Simulation summary

Compound; Space group; Case; Method; Remark; Result
In₂GeS₄; Pnma; Ga_{Ge} defect; HSE; -; "trap level E_t − E_v (+/0) 0.79 eV; trap depth E_c − E_t (+/0) 0.50 eV; trap level E_t − E_v (0/-) 0.83 eV; trap depth E_c − E_t (0/-) 0.47 eV"
In₃GaO₆; Ia3̄; Sn_{In} defect; HSE; further charges may be stable; "trap level E_t − E_v (+/0) 2.72 eV; trap depth E_c − E_t (+/0) 0.02 eV"
Zn3InGaO6; R3m; Sn on In's site; r²SCAN with HSE06 band edges; -; "trap level E_t − E_v (+/0) 2.77 eV; trap depth E_c − E_t (+/0) 0.03 eV"
Ba4Zr3O10; I4/mmm; Ba vacancy, site 4e at 0 0 0.3; HSE; -; "trap level E_t − E_v (0/-) 0.60 eV; trap depth E_c − E_t (0/-) 4.09 eV; trap level E_t − E_v (-/2-) 0.63 eV; trap depth E_c − E_t (-/2-) 4.06 eV"